Computed values

a-In–Ga–Zn–O with cation ratio In:Ga:Zn = 2:1:3, hydroxyl's O at interstitial H (charge -1; with two electrons trapped on metals) by LAK ΔSCF on r2SCAN geometries (remark: a learned potential made the glass; most sites may ionize in a larger cell; some sites aren't minima in HSE06; most sites include a lasting rearrangement of the glass; most sites are probably less stable than at charge +1) => scatter (1σ) of the core-level O 1s binding-energy shift (over 29 sites) 0.46 eV
amorphous In-Zn-O with In:Zn = 1:5, O atom (of those within 4 Å) whose 1s level changes most at an O vacancy holding one H (charge -1; with two electrons trapped on metals) by LAK ΔSCF on r2SCAN geometries (remark: not checked against measurements; a learned potential made the glass; most sites may ionize in a larger cell; some sites include a lasting rearrangement of the glass; most sites are probably less stable than at charge +1) => scatter (1σ) of the core-level O 1s binding-energy shift (over 19 sites) 0.30 eV
amorphous Ga-Zn oxide (Ga:Zn = 1:2), hydroxyl's O at interstitial H (charge -1; with two electrons trapped on metals) by LAK ΔSCF on r2SCAN geometries (remark: a learned potential made the glass; some sites may ionize in a larger cell; some sites aren't minima in HSE06; most sites include a lasting rearrangement of the glass; most sites are probably less stable than at charge +1) => scatter (1σ) of the core-level O 1s binding-energy shift (over 32 sites) 0.56 eV
amorphous In-Ga oxide (In:Ga = 1:2), hydroxyl's O at interstitial H (charge +1) by r2SCAN ΔSCF (remark: a learned potential made the glass; some sites aren't minima in HSE06; some sites include a lasting rearrangement of the glass) => scatter (1σ) of the core-level O 1s binding-energy shift (over 32 sites) 0.41 eV